First-principles data

Formula; Space group; Theory; Result
TlScVCl6; #163; r²SCAN+U+rVV10; mh (∥ ab) 40 m₀
Mn3NpO6F2; #12; r²SCAN+U; "mean atoms-in-molecules (AIM) basin volume for Mn 8.7 Å³; mean atoms-in-molecules (AIM) basin volume for Np 14.6 Å³; mean atoms-in-molecules (AIM) basin volume for O 13.4 Å³; mean atoms-in-molecules (AIM) basin volume for F 13.4 Å³"